First-principles data

Task: estimate the DFT-PBE result for the (001) surface of Hf2TiCN2 (I4/mmm) (6.9 Å film).
Answer: work function Φ 2.3 eV

Q: What does SevenNet-0+D3(BJ) (machine-learned potential) give for the (10-10) surface of WZ AlAs (17.4 Å film)?
A: The γ_surf is 0.8 J m-2.

Q: What does DFT-PBE give for a two-dimensional structure of GaS (under +1.2% of biaxial strain in its plane)?
A: The IP is 6.2 eV.

Q: What does DFT-PBEsol give for CoNi2PdSi8 (Pmm2)?
A: The ΔE_f is -0.5 eV/atom.